| crystal | case | method | remark | result |
|---|---|---|---|---|
| amorphous Al2O3 with 7.2 OH per nm² | H2O adsorbed on a full inhibitor layer of acetylacetone (enol) (bound by Hacac + OH* → C5H7O2* + H2O; 3.6 per nm²), 1.11 nm² cell | transition-state theory on ωB97M-V//r²SCAN+rVV10 | r2SCAN+rVV10 missed its lab check on layers' densities and losses; one patch of a glass that a learned potential made; the slab has a lower form | Arrhenius activation energy for molecular desorption (250 °C) 0.72 eV; log10 k_des (k_des in s⁻¹) for desorption of the intact molecule at 150 °C 7.6; log10 k_des (k_des in s⁻¹) for desorption of the intact molecule at 250 °C 9.2; log10 k_des (k_des in s⁻¹) for desorption of the intact molecule at 350 °C 10.3; log10 k_des (k_des in s⁻¹) for desorption of the intact molecule at 450 °C 11.1 |
| bare W(110) surface | AlCl3 adsorbed on a full inhibitor layer of butanethiol (bound by BuSH → C4H9S* + ½ H2; 6.1 per nm²), in-plane cell area 1.48 nm² | transition-state theory on r²SCAN+rVV10 | not checked against measurements; with estimated vibrations | Arrhenius activation energy for molecular desorption (250 °C) 0.32 eV; log10 of the pre-exponential for desorption of the adsorbed molecule without reaction, in s⁻¹, at 250 °C 16.1; log10 k_des (k_des in s⁻¹) for desorption of the intact molecule at 150 °C 12.3; log10 k_des (k_des in s⁻¹) for desorption of the intact molecule at 250 °C 13.0 |
| bare (100) face of TiN | Mo(CO)6 adsorbed on a full inhibitor layer of trimethoxy(propyl)silane (bound by Si(nPr)(OMe)3 → SiC5H13O2* + CH3O*; 1.7 per nm²), less one molecule per cell,, in-plane cell area 1.78 nm² | transition-state theory on r²SCAN+rVV10 | not checked against measurements; the adsorbed precursor has a lower state, perhaps behind a barrier; with estimated vibrations | Arrhenius activation energy for molecular desorption (250 °C) 1.15 eV; log10 of the pre-exponential for desorption of the adsorbed molecule without reaction, in s⁻¹, at 250 °C 18.9; log10 k_des (k_des in s⁻¹) for desorption of the intact molecule at 150 °C 5.2; log10 k_des (k_des in s⁻¹) for desorption of the intact molecule at 250 °C 7.9; log10 k_des (k_des in s⁻¹) for desorption of the intact molecule at 350 °C 9.6 |
| bare Mo(110) surface | MoF6 adsorbed on a full inhibitor layer of butanal (bound by butanal → C4H7O* + ½ H2; 5.9 per nm²), less one molecule per cell,, in-plane cell area 1.54 nm² | transition-state theory on rev-vdW-DF2//r²SCAN+rVV10 | not checked against measurements; it binds more strongly between the inhibitors; the adsorbed precursor is ionized, so this holds only at about one per cell; with estimated vibrations | Arrhenius activation energy for molecular desorption (400 °C) 1.27 eV; log10 k_des (k_des in s⁻¹) for desorption of the intact molecule at 250 °C 3.1; log10 k_des (k_des in s⁻¹) for desorption of the intact molecule at 400 °C 5.8; log10 k_des (k_des in s⁻¹) for desorption of the intact molecule at 550 °C 7.5 |
| a-InGaZnO₄ slab with 6.9 surface OH per nm² | RuO4 adsorbed, in-plane cell area 1.16 nm² | transition-state theory on rev-vdW-DF2//r²SCAN+rVV10 | not checked against measurements; one patch of a glass that a learned potential made; the slab has a lower form | Arrhenius activation energy for molecular desorption (250 °C) 0.53 eV; log10 k_des (k_des in s⁻¹) for desorption of the intact molecule at 150 °C 10.5; log10 k_des (k_des in s⁻¹) for desorption of the intact molecule at 250 °C 11.8; log10 k_des (k_des in s⁻¹) for desorption of the intact molecule at 350 °C 12.6; log10 k_des (k_des in s⁻¹) for desorption of the intact molecule at 450 °C 13.1 |
| a-HfO₂ slab with 6.7 surface OH per nm² | ZrCl4 adsorbed on a full inhibitor layer of aniline (bound by aniline + OH* → C6H6N* + H2O; 4.2 per nm²), less one molecule per cell,, in-plane cell area 1.19 nm² | transition-state theory on HSE06-D3(BJ)//r²SCAN+rVV10 | not checked against measurements; one patch of a glass that a learned potential made; with estimated vibrations | Arrhenius activation energy for molecular desorption (250 °C) 1.93 eV; log10 k_des (k_des in s⁻¹) for desorption of the intact molecule at 150 °C -4.8; log10 k_des (k_des in s⁻¹) for desorption of the intact molecule at 250 °C -0.4; log10 k_des (k_des in s⁻¹) for desorption of the intact molecule at 350 °C 2.5 |
| 4H-SiC(0001):H (one Si–H bond per topmost Si) | bis(ethylbenzene)molybdenum adsorbed, in-plane cell area 0.98 nm² | transition-state theory on HSE06-D3(BJ)//r²SCAN+rVV10 | not checked against measurements; a structure isn't fully relaxed; crowded by its periodic images; on the hexagonally stacked one of this polytype's two terraces | Arrhenius activation energy for molecular desorption (250 °C) 0.84 eV; log10 k_des (k_des in s⁻¹) for desorption of the intact molecule at 150 °C 7.7; log10 k_des (k_des in s⁻¹) for desorption of the intact molecule at 250 °C 9.6; log10 k_des (k_des in s⁻¹) for desorption of the intact molecule at 350 °C 10.9; log10 k_des (k_des in s⁻¹) for desorption of the intact molecule at 450 °C 11.8 |
| dried amorphous SiO₂ surface exposing strained Si sites (free OH density 1.4 nm⁻²) | bis(ethylcyclopentadienyl)ruthenium adsorbed on a full inhibitor layer of (dimethylamino)trimethylsilane (bound by SiMe3(NMe2) → SiC3H9* + C2H6N*; 0.7 per nm²), in-plane cell area 1.45 nm² | transition-state theory on rev-vdW-DF2//r²SCAN+rVV10 | not checked against measurements; one patch of a glass that a learned potential made; the slab has a lower form; with estimated vibrations | Arrhenius activation energy for molecular desorption (250 °C) 0.85 eV; log10 k_des (k_des in s⁻¹) for desorption of the intact molecule at 150 °C 8.1; log10 k_des (k_des in s⁻¹) for desorption of the intact molecule at 250 °C 10.0; log10 k_des (k_des in s⁻¹) for desorption of the intact molecule at 350 °C 11.3 |
| bare cubic TaN(100), distorted | MoO2Cl2 adsorbed on a full inhibitor layer of bis(dimethylamino)dimethylsilane (bound by SiMe2(NMe2)2 → SiC4H12N* + C2H6N*; 1.3 per nm²), less one molecule per cell,, 1.54 nm² cell | transition-state theory on r²SCAN+rVV10 | not checked against measurements; its electronic state is in doubt; the ideal slab's distortion is peculiar to this cell; with estimated vibrations | Arrhenius activation energy for molecular desorption (400 °C) 6.71 eV; log10 of the pre-exponential for desorption of the adsorbed molecule without reaction, in s⁻¹, at 400 °C 19.8; log10 k_des (k_des in s⁻¹) for desorption of the intact molecule at 250 °C -44.9; log10 k_des (k_des in s⁻¹) for desorption of the intact molecule at 400 °C -30.5; log10 k_des (k_des in s⁻¹) for desorption of the intact molecule at 550 °C -21.3 |
| amorphous WO3 with 4.1 OH per nm² (a model of tungsten's native oxide), carrying the product of Mo(PhEt)2 → Mo(PhEt)* + PhEt | H2 adsorbed, in-plane cell area 1.46 nm² | transition-state theory on optB88-vdW//r²SCAN+rVV10 | not checked against measurements; one patch of a glass that a learned potential made; the precursor's own reaction is doubtful | Arrhenius activation energy for molecular desorption (250 °C) 0.05 eV; log10 k_des (k_des in s⁻¹) for desorption of the intact molecule at 150 °C 12.5; log10 k_des (k_des in s⁻¹) for desorption of the intact molecule at 250 °C 12.7; log10 k_des (k_des in s⁻¹) for desorption of the intact molecule at 350 °C 12.7; log10 k_des (k_des in s⁻¹) for desorption of the intact molecule at 450 °C 12.8 |
| bare Ru(0001) surface | tris(acetylacetonato)ruthenium adsorbed on a full inhibitor layer of bis(dimethylamino)dimethylsilane (bound by SiMe2(NMe2)2 → SiC6H17N2* + ½ H2; 1.9 per nm²), less one molecule per cell,, in-plane cell area 1.57 nm² | transition-state theory on optB88-vdW//r²SCAN+rVV10 | not checked against measurements; it binds more strongly between the inhibitors; rates may be too high at low temperature; with estimated vibrations | Arrhenius activation energy for molecular desorption (250 °C) 1.44 eV; log10 k_des (k_des in s⁻¹) for desorption of the intact molecule at 150 °C 2.4; log10 k_des (k_des in s⁻¹) for desorption of the intact molecule at 250 °C 5.7; log10 k_des (k_des in s⁻¹) for desorption of the intact molecule at 350 °C 7.9 |
| hydroxylated rutile SnO2(110), with 4.7 terminal OH and 4.7 bridging OH per nm² | RuO4 adsorbed, 1.29 nm² cell | transition-state theory on ωB97M-V//r²SCAN+rVV10 | not checked against measurements; sensitive to the slab's thickness | Arrhenius activation energy for molecular desorption (250 °C) 0.33 eV; log10 k_des (k_des in s⁻¹) for desorption of the intact molecule at 150 °C 11.3; log10 k_des (k_des in s⁻¹) for desorption of the intact molecule at 250 °C 12.1; log10 k_des (k_des in s⁻¹) for desorption of the intact molecule at 350 °C 12.6; log10 k_des (k_des in s⁻¹) for desorption of the intact molecule at 450 °C 12.9 |
| amorphous MoO3 with 4.1 OH per nm² (a model of molybdenum's native oxide) | MoO2Cl2 adsorbed on a full inhibitor layer of bis(dimethylamino)dimethylsilane (bound by SiMe2(NMe2)2 + H* → SiC4H12N* + C2H7N; 2.0 per nm²), 1.46 nm² cell | transition-state theory on optB88-vdW//r²SCAN+rVV10 | not checked against measurements; one patch of a glass that a learned potential made; with estimated vibrations | Arrhenius activation energy for molecular desorption (400 °C) 0.72 eV; log10 k_des (k_des in s⁻¹) for desorption of the intact molecule at 250 °C 11.1; log10 k_des (k_des in s⁻¹) for desorption of the intact molecule at 400 °C 12.7 |
| bare TiC(100) | tetrakis(dimethylamido)hafnium adsorbed on a full inhibitor layer of butanethiol (bound by BuSH → C4H9S* + H*; 2.5 per nm²), 1.21 nm² cell | transition-state theory on optB88-vdW//r²SCAN+rVV10 | not checked against measurements; with estimated vibrations | Arrhenius activation energy for molecular desorption (250 °C) 1.08 eV; log10 k_des (k_des in s⁻¹) for desorption of the intact molecule at 150 °C 6.2; log10 k_des (k_des in s⁻¹) for desorption of the intact molecule at 250 °C 8.7; log10 k_des (k_des in s⁻¹) for desorption of the intact molecule at 350 °C 10.3 |
| amorphous Si3N4 with 4.3 NH2 and 4.3 NH per nm², carrying the product of N-H* + Ru(acac)3 → N-Ru(acac)2* + Hacac | H2 adsorbed, 2.33 nm² cell | transition-state theory on r²SCAN+rVV10 | not checked against measurements; one patch of a glass that a learned potential made; the slab has a lower form | Arrhenius activation energy for molecular desorption (250 °C) 0.00 eV; log10 of the pre-exponential for desorption of the adsorbed molecule without reaction, in s⁻¹, at 250 °C 12.8; log10 k_des (k_des in s⁻¹) for desorption of the intact molecule at 150 °C 12.7; log10 k_des (k_des in s⁻¹) for desorption of the intact molecule at 250 °C 12.8; log10 k_des (k_des in s⁻¹) for desorption of the intact molecule at 350 °C 12.8; log10 k_des (k_des in s⁻¹) for desorption of the intact molecule at 450 °C 12.7 |
| bare CoSi₂(111) slab with a Si-Co-Si top trilayer | MoCl5 adsorbed on a full inhibitor layer of butanethiol (bound by BuSH → C4H9S* + H*; 3.6 per nm²), in-plane cell area 1.10 nm² | transition-state theory on optB88-vdW//r²SCAN+rVV10 | not checked against measurements; each molecule is taken to wait as the bound ion; the adsorbed precursor is ionized, so this holds only at about one per cell; with estimated vibrations | Arrhenius activation energy for molecular desorption (400 °C) 1.69 eV; log10 k_des (k_des in s⁻¹) for desorption of the intact molecule at 250 °C 0.5; log10 k_des (k_des in s⁻¹) for desorption of the intact molecule at 400 °C 4.2; log10 k_des (k_des in s⁻¹) for desorption of the intact molecule at 550 °C 6.5 |